Simulation summary

According to CHGNet 0.3.0 (machine-learned potential), rock-salt zirconium(IV) carbide (under uniaxial strain of -2% in the [111] direction) has a lowest zone-centre optic mode frequency (negative when imaginary) of 190.9 cm-1. According to GGA-PBEsol, Ag1 Au1 Sn1 (space group I4mm) has a lowest zone-centre optic mode frequency (negative when imaginary) of 80.82 cm-1. According to HSE, titanium trialuminide (TiAl3) (space group Pm-3m) (pressurized to 12 GPa) has a lowest zone-centre optic mode frequency (negative when imaginary) of 306.9 cm-1. At the r²SCAN level, Al1 As2 In3 P2 (space group Amm2) (+1.5% uniaxial deformation along [001], cell otherwise fixed) shows a lowest zone-centre optic mode frequency (negative when imaginary) of 48.22 cm-1. At the GGA-PBEsol level, NaInSnF6 (space group P312) (+1% biaxial strain in the (0001) plane) shows a lowest zone-centre optic mode frequency (negative when imaginary) of 51.02 cm-1. At the PET-OMAD-S (machine-learned potential) level, Sc6AlSn (space group P4/mmm) shows a lowest zone-centre optic mode frequency (negative when imaginary) of 109.9 cm-1. At the HSE level, Ag1 N1 Ni3 (space group Pm-3m) ((001) plane strained biaxially by +1.5%) shows a lowest zone-centre optic mode frequency (negative when imaginary) of 142.3 cm-1. According to MACE-MPA-0 (machine-learned potential), Ag3 Al5 (space group Amm2) has a lowest zone-centre optic mode frequency (negative when imaginary) of 61.14 cm-1. At the r2SCAN+D3(BJ) level, 1T-tantalum disulphide (space group P-3m1) ((0001) plane strained biaxially by +1.2%) shows a lowest zone-centre optic mode frequency (negative when imaginary) of 215.0 cm-1. According to rVV10, Ge2SeTe (space group R3m) has a lowest zone-centre optic mode frequency (negative when imaginary) of 44.50 cm-1. According to GGA-PBEsol, Al1 Mn1 Ni1 Ru1 (space group F-43m) (+2.25% uniaxial deformation along [001], cell otherwise fixed) has a lowest zone-centre optic mode frequency (negative when imaginary) of 189.7 cm-1. At the PET-MAD-S 1.6 (machine-learned potential) level, Ge1 In4 S3 (space group I4/mmm) shows a lowest zone-centre optic mode frequency (negative when imaginary) of 29.85 cm-1.